## trigonal CSi₃ (space group No. 156)
PET-MAD-S 1.6 (machine-learned potential) results
G_VRH: 71.04 GPa
Young's modulus (Voigt–Reuss–Hill average): 176.5 GPa
elastic tensor component C11: 173.4 GPa
elastic tensor component C12: 50.39 GPa
elastic tensor component C13: 75.53 GPa
elastic tensor component C33: 337.1 GPa